Calculated properties

## the reaction MoCl5* → MoCl4* + Cl* on Mo(110) precovered with 23.2 B per nm², 1.12 nm² cell
harmonic transition-state theory on RPBE//rev-vdW-DF2 results
remark: an adsorbed state may be short-lived; the saddle is mainly another motion than the bond's breaking; further bonds break past the saddle
300 °C reverse rate constant per site at unit coverages, log10(k/s⁻¹): -12.1

## reaction TiCpCl3* + H* → TiCl3* + CpH* on Al-terminated Al3Ti(110)
harmonic transition-state theory on rev-vdW-DF2 results
remark: this method missed its lab check on barriers; the path may rise further; only an estimate, as no saddle converged
300 °C reverse rate constant per site at unit coverages, log10(k/s⁻¹): 11.5